Simulation summary

Crystal; Symmetry; System; Method; Remark; Result
Se₂W; -; selenium recoil atom, 2H polytype, bonded to 3 W, 150-atom cell at 0 K, at r2SCAN+rVV10's lattice, kicked along [0.8 -1 0.2 -0.14], 60° from pointing at a bonded neighbour, on a line that passes 1.5 Å from the Se atom 3.0 Å ahead; r2SCAN molecular dynamics; may be off, as a trajectory didn't conserve energy well; greatest kinetic energy of any other atom (after a recoil of 15.7 eV) 1.5 eV
CSi; P6₃mc; carbon recoil atom, 4H polytype, on one of the polytype's inequivalent sites, bonded to 4 Si, 192-atom cell at 0 K, kicked about 3° off the line of one of its bonds, away from that neighbour, 68° from pointing at a bonded neighbour, 112° from the c axis, on a line that passes 1.6 Å from the Si atom 3.2 Å ahead; r2SCAN molecular dynamics; -; "greatest kinetic energy of any other atom (after a recoil of 11.9 eV) 2.4 eV; greatest kinetic energy of any other atom (after a recoil of 14.3 eV) 2.1 eV; greatest kinetic energy of any other atom (after a recoil of 17.2 eV) 3.1 eV; greatest kinetic energy of any other atom (after a recoil of 20.6 eV) 2.1 eV; greatest kinetic energy of any other atom (after a recoil of 22.6 eV) 0.8 eV; greatest kinetic energy of any other atom (after a recoil of 24.8 eV) 2.0 eV"